{"compound": "Ga2Rh3V", "space_group": "P4/mmm", "system": "(110) slab, thickness t = 8.0 Å", "method": "r2SCAN+SOC", "remark": "doubtful: it includes the strain energy of another functional's geometry", "surface energy σ [J/m2]": 1.83}
{"compound": "GeSi2Sn", "space_group": "Fmm2", "system": "(100) slab, 12.1-Å-thick slab passivated with hydrogen", "method": "mTASK", "E_vac − E_VBM [eV]": 4.58}